Computed values

| Compound | Symmetry | System | Functional | Remark | Result |
|---|---|---|---|---|---|
| orthorhombic ZrPdIn2 intermetallic | Cmcm, no. 63 | (001) slab, 10.4 Å thick film | r2SCAN meta-GGA | - | mean distance to the nearest neighbour 2.773 Å; distance between the film's outermost nuclei 9.787 Å; shortest distance between two atoms 2.665 Å |
| tetragonal Mg2CdZn2S5 (magnesium cadmium zinc sulfide) | I-4m2, no. 119 | Sb on the S site (next to 2 Cd and 2 Mg), on 1 of 25 sublattice sites | HISS | - | calculated widest gap near the Fermi level 1.470 eV; calculated gap between filled and empty levels 1.460 eV; net spin moment of the cell 1 μB; largest spin moment on one atom 0.329 μB |
| triclinic Bi4Sb2Se4Te5 | P1, no. 1 | Si on the Sb site (next to 4 Se and 2 Te), on 1 of 4 sublattice sites | r2SCAN+D3(BJ) | - | lattice constant a 4.222 Å; lattice constant b 10.50 Å; lattice constant c 11.14 Å; mean distance from the doped site to its 6 nearest neighbours 2.827 Å; change in volume per atom -1.751 % |
| monoclinic Ge3Si4C3 | Cm, no. 8 | - | PET-MAD-S 1.6 (machine-learned potential) | - | transverse speed of sound in a polycrystal 4.604 km/s; elastic Debye temperature 626.5 K |
| monoclinic Ba2HfS4 (barium hafnium sulfide) | P2_1/m, no. 11 | As on the S site (site 1 of 3), on 1 of 16 sublattice sites | PBEsol+SOC | - | net spin moment of the cell 0.924 μB; largest spin moment on one atom 0.283 μB; largest orbital moment on one atom, in size 0.005 μB |
| rhombohedral Mn2CrGeS6 | R3, no. 146 | neutral Cu in an interstitial position, relative to the pure elements, supercell of 30 atoms | r2SCAN meta-GGA | - | formation energy 0.15 eV |
| BaAu3Ge (barium gold germanide) | - | thin (100)-oriented layer, around 12 Å in thickness, indices relative to the ordered structure's axes, outermost Au exchanged for Ag | rev-vdW-DF2 | - | work function 3.85 eV |
| ZrAuCu4 | F-43m | neutral Au vacancy, 24-atom cell | DFT (PBEsol) | - | density of states within about 0.4 eV of the Fermi level 0.482 states/eV per atom |
| monoclinic Cs2PbBr4 (cesium lead bromide) | C2/m, no. 12 | (100) slab, 18.7 Å thick film | TASK | - | calculated band gap 4.28 eV |
| monoclinic La2Cr2C3 (lanthanum chromium carbide) | C2/m, no. 12 | Fe on the Cr site, on 1 of 8 sublattice sites | vdW-DF-cx | - | density of states within about 0.4 eV of the Fermi level 0.714 states/eV per atom |
| orthorhombic NbIr intermetallic | Pmma, no. 51 | Ga on the Ir site (site 1 of 2), on 1 of 12 sublattice sites | DFT (PBEsol) | doubtful: the average over energy may be far from the value at the Fermi level itself, and can even change the other way | density of states within about 0.4 eV of the Fermi level 0.797 states/eV per atom |
| Hf3N | R-3c | (11-20) surface, 11.0 Å film | r2SCAN meta-GGA | - | density of states within about 0.2 eV of the Fermi level 0.715 states/eV per atom |
| tetragonal CaTaGe (calcium tantalum germanide) | P4/nmm, no. 129 | - | r2SCAN meta-GGA | - | volume 21.9 Å³/atom |
| tetragonal La2AgAu3Sn4 intermetallic | P-4m2, no. 115 | - | r2SCAN meta-GGA | - | density of states within about 0.4 eV of the Fermi level 0.364 states/eV per atom |
| tetragonal neptunium diarsenide (NpAs2) | P4/nmm, no. 129 | (100) slab, 7.8 Å thick film | DFT-LDA | - | work function 4.10 eV |
| hexagonal Ca2Cu2AsSb(11-20) surface | P-6m2, no. 187 | 8.6 Å thick film | HSE06 hybrid DFT | - | calculated band gap 1.24 eV |